Calculated properties

Q: What does HSE06 (relaxed in HSE06) give for N occupying the oxygen site in amorphous 4:2:3 In-Ga-Zn oxide (remark: a learned potential made the glass; not checked against measurements, and a related check on crystals missed)?
A: The σ of ε(+1/-1) over sites is 0.18 eV, the σ of ε(+1/0) over sites is 0.22 eV, the σ of ε(0/-1) over sites is 0.37 eV, the standard deviation over sites of the (+1/-1) transition level above the valence band maximum is 0.20 eV, the standard deviation over sites of the (+1/0) transition level above the valence band maximum is 0.23 eV and the standard deviation over sites of the (0/-1) transition level above the valence band maximum is 0.38 eV.